Q: What does DD-r2SCAN give for the (Sn_{Hf} + Al_{Hf}) complex in baddeleyite-type hafnia (lowest-energy configuration for each charge state) (remark: not checked against measurements)?
A: The defect relaxation volume in charge state -1 at EF = E_VBM is -2.6 Å3, the defect relaxation volume in charge state -1 at EF = E_CBM is -3.8 Å3, the dΔE_f/dε for (001) in-plane biaxial strain (positive in tension), q = -1, εF = 0 at the VBM is 208 meV/% and the dE_f/dε (uniaxial stress ∥ [100], tensile ε > 0, q = -1, EF = E_VBM) is -18 meV/%.

Q: What does DD-r2SCAN give for the (Ge_{Al} + Ca_{Al}) complex in wurtzite aluminum nitride (space group P6_3mc) (lowest-energy configuration for each charge state) (remark: the pair may not be bound; not checked against measurements)?
A: The defect relaxation volume in charge state -2 at EF = E_VBM is 21.8 Å3, the defect relaxation volume in charge state -2 at EF = E_CBM is 7.8 Å3, the dΔE_f/dε for (001) in-plane biaxial strain (positive in tension), q = -2, εF = 0 at the VBM is -558 meV/%, the rate of change of the formation energy with uniaxial-stress tensile strain along [100], q = -2, Fermi energy at the valence band edge, lowest value over orientations is -208 meV/% and the maximum strain derivative of the defect formation energy over orientations, uniaxial tension along [100], charge state -2, Fermi level at the VBM is -193 meV/%.

Task: estimate the DFT-r2SCAN result for Ni on Sn's site in rutile SnO2 (space group P42/mnm) (in its lowest form at each charge) (remark: the spin is unsure; not checked against measurements).
Answer: defect relaxation volume in charge state -1 at EF = E_VBM -4.2 Å3 and defect relaxation volume in charge state -1 at EF = E_CBM -12.7 Å3

Task: estimate the DFT-r2SCAN result for C on Si's site next to interstitial Li in α-quartz SiO2 (space group P3221) (in its lowest form at each charge) (remark: not checked against measurements).
Answer: defect relaxation volume in charge state +1 at EF = E_VBM -25.0 Å3, defect relaxation volume in charge state +1 at EF = E_CBM -10.1 Å3, dΔE_f/dε for (001) in-plane biaxial strain (positive in tension), q = +1, εF = 0 at the VBM 95 meV/%, rate of change of the formation energy with uniaxial-stress tensile strain along [100], q = +1, Fermi energy at the valence band edge, lowest value over orientations 15 meV/% and maximum strain derivative of the defect formation energy over orientations, uniaxial tension along [100], charge state +1, Fermi level at the VBM 52 meV/%

Task: estimate the DD-r2SCAN result for the (H_{i} + C_{N}) complex in disilicon dinitride oxide (space group Cmc2_1) (lowest-energy configuration for each charge state) (remark: not checked against measurements).
Answer: relaxation volume ΔV_rel of the 0 charge state 2.5 Å3, rate of change of formation energy with (001) in-plane biaxial tensile strain at charge 0 -16 meV/% and ∂E_form/∂ε for [100] uniaxial loading with free lateral relaxation, tensile strain positive, charge 0 -2 meV/%

Task: estimate the DFT-HSE06 result for the (Si_{Zn} + Na_{Zn}) complex in B4 zinc(II) oxide (lowest-energy configuration for each charge state) (remark: not checked against measurements).
Answer: defect relaxation volume in charge state +1 at EF = E_VBM 3.3 Å3, defect relaxation volume in charge state +1 at EF = E_CBM 5.9 Å3, dΔE_f/dε for (001) in-plane biaxial strain (positive in tension), q = +1, εF = 0 at the VBM -69 meV/%, rate of change of the formation energy with uniaxial-stress tensile strain along [100], q = +1, Fermi energy at the valence band edge, lowest value over orientations -35 meV/% and maximum strain derivative of the defect formation energy over orientations, uniaxial tension along [100], charge state +1, Fermi level at the VBM -8 meV/%

Q: What does DD-r2SCAN give for the (F_{i} + Cl_{O}) complex in monoclinic zirconium dioxide (lowest-energy configuration for each charge state) (remark: not checked against measurements)?
A: The defect relaxation volume in charge state -1 at EF = E_VBM is 11.4 Å3 and the defect relaxation volume in charge state -1 at EF = E_CBM is 11.1 Å3.